DFT results

VMn [Pm-3m] by DFT (PBEsol) -> density of states at the Fermi level 0.286 states/eV per atom, mean Fermi velocity 5.970 10⁵ m/s
zinc-blende HfN by DFT (r2SCAN) -> density of states at the Fermi level 0.296 states/eV per atom, energy relative to the P63/mmc structure 240.2 meV/atom